Computed values

Task: estimate the HSE06 hybrid DFT result for the (110) facet of C₁₂H₁₂Cl₄Cu₂N₆ [C2/c] (top layer H, then H (out of CH₂), N, H, CH (out of CH₂), C and 2 C, from the bulk band edges).
Answer: ionization potential 6.12 eV

Q: What does RPA+ on HSE06's orbitals give for W migration by the interstitial mechanism in LaAlO3 (rhombohedral, charge +2, unpaired electrons: 2) (remark: If the spin changes on the way, to 0 unpaired electrons, the barrier in r2SCAN could be as low as 1.05 eV, or lower if opposite spins part; If the spin changes on the way, to 0 unpaired electrons, the barrier in HSE06 could be as low as 1.02 eV, or lower if opposite spins part; this method missed its lab check)?
A: The [1 2 1̄] migration barrier is 1.68 eV.